interstitial Rh in amorphous SiO$_2$ (charge -1, Fermi level at mid-gap, mean over cells' lowest sites) was studied in DD-PBE0 on r2SCAN geometries (remark: not checked against measurements; a learned potential made the glass), where its solution energy referenced to the isolated Rh atom equals 1.95 eV.
Within r2SCAN, a Ga atom (bonded to 4 O; 2.98 Å from the defect) at an O vacancy (charge +2; the missing O was bonded to 1 In, 1 Ga and 1 Zn; nearest metals Zn at 2.1 Å, In at 2.5 Å, Ga at 3.0 Å, Ga at 3.1 Å and Ga at 3.5 Å) in amorphous InGaZnO4 (cooled at 270 K/ps) (remark: such values missed their lab check; a learned potential made the glass) is found to have a NQCC C_Q for Ga-71 of 15.2 MHz and an asymmetry η$_Q$ of the quadrupole coupling tensor of 0.86.
Within LAK + Boltzmann transport with a constant mean free path, Zr$_2$Zn (#139) (r2SCAN structure) (remark: not checked against measurements; the lattice has imaginary phonons at 295 K in one or more functionals) is found to have an orbital MR (B ⊥ I, Bλ = 100 T nm, three-axis average) of 0.84 %, an orbital MR (B ⊥ I, Bλ = 1000 T nm, three-axis average) of 34 %, a three-axis-averaged longitudinal orbital magnetoresistance at Bλ = 100 T·nm of 0.41 % and a three-axis-averaged longitudinal orbital magnetoresistance at Bλ = 1000 T·nm of 18 %.
the gas-phase dissociative ionization e⁻ + NbO(NH2)3 → NbO(NH2)2 + NH2⁺ + 2 e⁻ was studied in PBE0-D3(BJ)//ωB97X-D3(BJ) (remark: not checked against measurements; a structure keeps a stray imaginary mode), where its thermochemical threshold at 0 K equals 15.03 eV.
Within transition-state theory on r2SCAN+rVV10 (no better than guessing on published processes), the initial uptake of bis(ethylcyclopentadienyl)ruthenium after the inhibitor ethanol (100 Pa; a layer with a one-molecule gap in each cell wherever it stays) on bare Mo(110) versus methylated amorphous SiO$_2$ (SiOCH model) with 2.8 Si-CH$_3$ per nm² and 1.4 OH per nm² (precursor at 10 Pa) (remark: this method missed its lab check on sticking probabilities; first steps on ideal surfaces, not a film's selectivity; one patch of a glass that a learned potential made; the limits are for a further step that takes 1 s or no time; the slab may have a lower form; this approach missed its lab check on selectivity; uptake on Mo(110) is rough; uptake on SiOCH is rough) is found to have a lower limit of the common logarithm of the Mo(110)-to-SiOCH uptake-rate ratio at 150 °C of 10.4 and an upper limit of the common logarithm of the uptake rate on Mo(110) divided by that on SiOCH, 150 °C of 14.3.
Within rev-vdW-DF2//PBE0-D3(BJ), the gas-phase reaction cyclo[C(CH2)CHCHCHCH] → cyclo[C(CH2)CHCCHCH] + H (remark: not checked against measurements) is found to have a molar enthalpy of reaction at 298 K of 481.0 kJ mol⁻¹.
The Si-Mg pair (Si$_\text{C}$–Mg$_\text{Si}$) in 4H-SiC (4H polytype, charge 0, C3v symmetry, local vibrational mode: the 2nd highest of 2, mostly of atoms other than the defect's Mg, 2-fold degenerate, in a phonon gap) was studied in RPBE at r2SCAN's lattice (remark: its lab check passed, but had no case like this), where its harmonic frequency ω equals 635 1/cm.
gaseous ZnMe(NHtBu) (name: (tert-butylamido)(methyl)zinc) was studied in PBE0-D3(BJ)//ωB97X-D3(BJ) (remark: not checked against measurements), where its VIE equals 7.69 eV and its adiabatic ionization energy (AIE) equals 7.48 eV.
the aqueous conversion of [Mn(C3H4N2)(H2O)5]²⁺ (octahedral, sextet, ligand bound by 1 ring N, protonated at ring N) to [Mn(C3H4N2)(H2O)4]²⁺ (trigonal bipyramidal, sextet, ligand bound by 1 ring N, protonated at ring N) (balanced by liquid water; ligand, in any protonation state: imidazole) was studied in r2SCAN-D4/SMD//B3LYP-D4 with no outer waters (remark: not checked against measurements), where its standard ΔG at 25 °C equals 10.4 kJ mol⁻¹.
Within r2SCAN+rVV10, a free-standing (-111) slab of monoclinic (P21/c) Hf$_{0.5}$Zr$_{0.5}$O$_2$ with 2 cation layers (Hf and Zr in alternate planes, in-plane lattice relaxed, with areas as cut, bare) (remark: not checked against measurements) is found to have a mean d(M–O_2c) on the higher-E$_{vac}$ face of 1.96 Å, an average Bader charge of 2-fold cation-coordinated oxygen at the higher-vacuum-level surface of -1.21 e, a mean d(M–O_3c) on the higher-E$_{vac}$ face of 2.12 Å, an average Bader charge of 3-fold cation-coordinated oxygen at the higher-vacuum-level surface of -1.33 e, a mean d(M–O_4c) on the higher-E$_{vac}$ face of 2.17 Å and an average Bader charge of 4-fold cation-coordinated oxygen at the higher-vacuum-level surface of -1.35 e.
the symmetric tilt boundary on the (20-21) plane of hcp osmium, rotation axis [1-210] was studied in PBEsol with spin–orbit coupling + Landauer transport (remark: the same calculation in r2SCAN missed its lab check), where its area-normalized resistance equals 0.805 fΩ m², its average electron reflection coefficient equals 48.5 % and its areal Landauer conductance equals 0.6026 ×10¹⁵ S/m².
Pd migration by the interstitial mechanism in diamond cubic Si (Fd-3m) (path: the lowest for long-range travel, charge 0) was studied in r2SCAN (remark: this method missed its lab check), where its E$_m$(ΔV/V$_0$ = -1.5%, hydrostatic strain) equals 0.190 eV, its E$_m$(ΔV/V$_0$ = +1.5%, hydrostatic strain) equals 0.094 eV, its lowest migration barrier over all orientations under -2% biaxial strain in the (001) plane equals 0.234 eV, its lowest migration barrier over all orientations under +2% biaxial strain in the (001) plane equals 0.074 eV, its E$_m$ under [110] uniaxial stress at -1% strain (most favourable orientation) equals 0.154 eV and its E$_m$ under [110] uniaxial stress at +1% strain (most favourable orientation) equals 0.118 eV.
Within PBE0-D3(BJ), the gas-phase reaction TeH(SiH3) → Te + SiH4 (remark: not checked against measurements; spin-orbit coupling is treated only roughly) is found to have a reaction enthalpy change, ΔH$_{rxn}$ (298 K) of 166.3 kJ mol⁻¹ and a reaction entropy ΔS$_r$ (298 K, 1 bar) of 90 J/(mol K).
Substitutional Ga (Ga$_\text{Ru}$) in hexagonal close-packed Ru was studied in RPBE (remark: the same calculation in PBEsol missed its lab check), where its minimum principal component of the elastic dipole tensor (positive = expansive) equals 1.3 eV, its second-largest principal component of the elastic dipole tensor (positive if the defect expands the lattice) equals 1.3 eV and its largest principal value of the elastic dipole tensor (positive for lattice expansion) equals 4.3 eV.
Within r2SCAN+rVV10, the reaction O-H* + SiH2(NEt2)2 → O-SiH2(NEt2)* + HNEt2 (first ligand exchange) on hydroxylated ZrO$_2$ (monoclinic) (-111), 4.5 bridging OH/nm^2 (1.33 nm² cell) is found to have a TS distance between the H and N atoms that become bonded of 1.20 Å, a TS distance between the Si and O atoms that become bonded of 1.68 Å, a transition-state interatomic distance of the O–H bond broken in the reaction of 1.32 Å, a transition-state interatomic distance of the Si–N bond broken in the reaction of 1.87 Å and a lower bound on the size of the imaginary frequency along the reaction coordinate at the TS of 539 1/cm.
The reaction [C4H10O3P]* + Mo(cht)(CO)3 → [C4H10O3P]Mo(cht)(CO)2* + CO (Mo(cht)(CO)3 = tricarbonyl(cycloheptatriene)molybdenum) at a full inhibitor layer of butylphosphonic acid (bound by BuPO3H2 → PC4H10O3* + ½ H2; 5.9 per nm²) on clean Mo(110) surface (1.54 nm² cell, gas at 10 Pa) was studied in transition-state theory on optB88-vdW//r2SCAN+rVV10 (remark: not checked against measurements; from a constrained structure, not a true saddle; with estimated vibrations), where its log10 of the rate constant from the adsorbed state in s⁻¹ at 250 °C equals -56.6.
Within CCSD(T)//ωB97X-D3(BJ), gaseous ClF3 (name: chlorine trifluoride) (remark: not checked against measurements) is found to have a VIE of 12.82 eV, an adiabatic ionization energy (AIE) of 12.50 eV, an EA_v of 1.08 eV, an EA (adiabatic) of 3.39 eV and a vertical photodetachment energy of the anion of 5.28 eV.
Within DD-r2SCAN, Ge substituting for N (Ge$_\text{N}$) in β-Si$_3$N$_4$ (on the N site with 3 Si neighbours at a mean 1.74 Å, net spin 1 μB at charge -2 and 0 μB at charge -3) (remark: it has rearranged away from the named sites; one charge is never the lowest (negative U); such values missed their lab check) is found to have an emission bandwidth at 0 K for hole capture by a center of charge -3 of 0.81 eV.
a single F adatom on clean AlN(10-10) was studied in rev-vdW-DF2 (remark: not checked against measurements), where its energy of adsorption from the free atom (negative for stable adsorption) equals -4.760 eV.
the product complex of the gas-phase reaction Al(CH3CH(CH3)O)(CH3)2 + Si(NH2)4 → Al(CH3CH(CH3)O)(CH3)(NH2) + Si(CH3)(NH2)3 (singlet; second reactant: a molecular model of an amino group; surface modeled: silicon nitride) was studied in ωB97X-D3(BJ), where its entropy with respect to the infinitely separated reactants (298 K, 1 bar) equals -180.0 J/(mol K), its Al–N distance for the extra bond between the two reactants equals 2.02 Å, its Mayer bond order of the additional Al–N bond between the two reactants equals 0.57 and its Hirshfeld charge of the first reactant fragment equals -0.08 e.
a parallel bilayer of SnSe2 on GaSe with its upper layer shifted 1/6 of the cell's long diagonal from AbbA AbC stacking (sites lettered from the bottom, anions in capitals, strained to a common lattice, AbbA BcA is at 1/3) was studied in r2SCAN+rVV10 (remark: not checked against measurements), where its relative energy (AbbA BcA stacking taken as zero) equals 44.93 meV per unit cell, its perpendicular distance between facing atomic planes of neighbouring layers equals 3.614 Å and its electrostatic potential difference (vacuum above minus vacuum below) equals -47.6 mV.
Within harmonic transition-state theory on RPBE//rev-vdW-DF2, the reaction CH3C(CH)NC(CH3)(O)NC(CH2)CH2* → CH3C(CH)NC(CH3)O* + CH2C(CH2)N* on Cu(111) is found to have a log10 of the forward rate constant in s⁻¹ at 200 °C of 11.1, a log10 of the forward rate constant in s⁻¹ at 300 °C of 11.5, a log10 of the forward rate constant in s⁻¹ at 400 °C of 11.8 and a log10(k$_{rev}$/s⁻¹) at 300 °C, per site at unit coverages of 3.0.
monoclinic ZrO$_2$, space group P21/c, doped with barium (6.25% of cation sites) and containing 3.12% compensating oxygen vacancies (clamped to the polar phase's (001) plane at 0% biaxial strain, in its own lowest orientation, one quasi-random Zr30Ba2O62 cell) was studied in r2SCAN (remark: not checked against measurements), where its mean strain-clamped static permittivity, electronic plus ionic equals 21.0, its clamped out-of-plane static dielectric constant with the long axis normal to the film and the 2-fold axis in-plane equals 18.1, its orientationally averaged ε$_∞$ equals 4.83, its lowest eigenvalue of the clamped static dielectric tensor equals 17.4, its intermediate principal low-frequency dielectric constant at constant strain, ionic plus electronic equals 22.4 and its highest principal static relative permittivity at constant strain equals 23.1.
Within r2SCAN+rVV10, the etch step (*O)3SiBr + H2O(g) → (*O)3Si(OH) + HBr(g) (H2O replacing Br) on α-cristobalite SiO$_2$(101) slab terminated by 4.9 single Si–OH groups per nm² of surface (1.63 nm² cell) is found to have a bond length d_Si–O in the product for the bond formed in the reaction of 1.63 Å.